* NbAl3 [I4/mmm], Cl_i, p(Cl2) = 1 bar, compound formation neglected: RPBE on rescaled r²SCAN geometries (remark: not checked against measurements) log₁₀ solubility of Cl (Cl/host atomic ratio) at 100 °C -74.3, log₁₀ solubility of Cl (Cl/host atomic ratio) at 400 °C -43.0, log₁₀ solubility of Cl (Cl/host atomic ratio) at 800 °C -28.5
* Mo2C [Pbcn], Cl_i, p(Cl2) = 1 bar, compound formation neglected: RPBE on rescaled r²SCAN geometries (remark: not checked against measurements; the lowest interstitial has a host atom off its site, which may take a high barrier to reach; in the undisturbed crystal it would dissolve less, bind to vacancies more strongly and perhaps move faster) log₁₀ solubility of Cl (Cl/host atomic ratio) at 100 °C -77.7, log₁₀ solubility of Cl (Cl/host atomic ratio) at 400 °C -45.4, log₁₀ solubility of Cl (Cl/host atomic ratio) at 800 °C -30.3